anatase HfO2, -2% uniaxial strain along [001] by hybrid DFT (HSE06) → calculated VBM–CBM gap 5.98 eV [measured: unstrained HfO2 (phase not stated): band gap = 5.5 eV (approximate)]
YZrF6 in Fm-3m by hybrid DFT (HSE06) → calculated VBM–CBM gap 0.00 eV
ordered Mg0.25Zn0.75Se0.5Te0.5 in P3m1, -2.4% biaxial strain in the (0001) plane by GW (G₀W₀@r2SCAN) → calculated VBM–CBM gap 1.98 eV
Ca2NI in P6_3/mmc, +3% biaxial strain in the (10-10) plane, other dimensions held by DFT (PBEsol) → calculated VBM–CBM gap 2.18 eV
CaLu3 in P-6m2 by HSE12s → calculated VBM–CBM gap 0.00 eV
ordered LaAl0.5In0.5O3 in R-3 by CAM-B3LYP → calculated VBM–CBM gap 9.15 eV
Ti2BN in Cmcm, +0.75% shear strain between [100] and [010] by DFT (r2SCAN) → calculated VBM–CBM gap 0.00 eV
ScCu4Al in F-43m by r2SCAN+rVV10 → calculated VBM–CBM gap 0.00 eV
KHCl2 in I4/mcm by hybrid DFT (HSE06) → calculated VBM–CBM gap 6.87 eV
ordered BeTe0.75Se0.25 in Amm2, +1% biaxial strain in the (010) plane by DFT (PBEsol) → calculated VBM–CBM gap 1.70 eV
Rb2Cd2F4BrCl in I4mm, at 2 GPa by hybrid DFT (HSE06) → calculated VBM–CBM gap 4.37 eV
Zn3CdO2S2 in C2, +1% biaxial strain in the (001) plane by GW (G₀W₀@HSE06) → calculated VBM–CBM gap 2.56 eV